Task: estimate the GGA-PBEsol result for La₂AuAl₇ (P4mm).
Answer: formation energy -0.51 eV per atom

Task: estimate the TASK result for Ga2AlAsSe3 (Cm) (remark: doubtful).
Answer: hole mass (harmonic mean over directions) 0.814 m_e

Task: estimate the r2SCAN meta-GGA result for TiZrGe (I4/mmm) (using the TiVGe cell parameters).
Answer: density of states within about 0.2 eV of the Fermi level 0.439 states/eV per atom, Drude plasma energy (mean over directions) 4.865 eV, Drude plasma energy (in the basal plane) 5.347 eV, Drude plasma energy (along c) 3.719 eV, resistivity times mean free path, ρλ (mean over directions) 12.38 10⁻¹⁶ Ω m² and resistivity times mean free path, ρλ (in the basal plane) 10.66 10⁻¹⁶ Ω m²

Task: estimate the HSE03 result for InAlBP₃ (Pmn2₁).
Answer: calculated smallest direct gap 1.037 eV

Q: What does DFT-LDA give for B19 MoRh (Pmma)?
A: The density of states within about 0.2 eV of the Fermi level is 0.750 states/eV per atom and the mean Fermi velocity is 5.192 10⁵ m/s.

Q: What does r2SCAN meta-GGA give for Cs₂K₂ZnAs₂ (R-3m)?
A: The lowest optical phonon at the zone centre (negative if imaginary) is 34.88 cm⁻¹.

Q: What does PET-MAD-S 1.6 (machine-learned potential) give for YAgSSe (Cmm2)?
A: The bulk modulus is 62 GPa.

Task: estimate the PBEsol+DMFT result for Fe₂Co (P-3m1) (-3% biaxial strain parallel to (0001)).
Answer: largest lasting moment of a d shell in the paramagnet 2.169 μB and largest instantaneous moment of a d shell 2.530 μB